Compound  Symmetry  System  Method  Remark  Result
C54 TiSi<sub>2</sub>  -  -  r²SCAN  -  electron-phonon coupling parameter 0.298; electronic mean free path at T = 300 K 12.10 nm
InGa<sub>5</sub>As<sub>6</sub>  P3m1, no. 156  -  revPBE0  -  atomic volume 24.1 A^3/atom
Ga<sub>2</sub>Al<sub>2</sub>BN<sub>5</sub>  Imm2, no. 44  -  r²SCAN  -  atomic volume 9.8 A^3/atom
ZrGeO4  C2/m  -  DD-r2SCANH  -  calculated E<sub>gap</sub> 6.96 eV
La<sub>2</sub>PtPd  Fm-3m, no. 225  -  PET-OMAD-S (machine-learned potential)  -  lowest zone-centre optic mode frequency (negative when imaginary) 31.72 1/cm
BiAlO<sub>2</sub>S  P4mm, no. 99  -  r²SCAN  -  hole conductivity effective mass (directional harmonic mean) 0.580 m_0
Sn<sub>5</sub>Si<sub>2</sub>C  P3m1, no. 156  at 8 gigapascals  TM  -  DOS near E<sub>F</sub> (about ±0.2 eV) 0.293 states/eV per atom
LuAsO<sub>4</sub>  P4/nbm, no. 125  -  MGGAC  -  calculated lowest direct band-gap energy E<sub>dir</sub> 4.337 eV
InZn<sub>2</sub>  C2/m, no. 12  -  PBEsol  doubtful  mean Fermi speed 14.81 10⁵ m/s
Hf3ZrSe8  P-3m1  at 1 GPa  r2SCAN+rVV10  -  lowest zone-centre optic mode frequency (negative when imaginary) 17.60 1/cm
CsGaAsH  P3m1, no. 156  fixed CsGaPH cell  PBEsol  doubtful  static dielectric constant κ 11.5
MgScPt  P2<sub>1</sub>/m, no. 11  -  HISS+SOC  -  DOS near E<sub>F</sub> (about ±0.4 eV) 0.425 states/eV per atom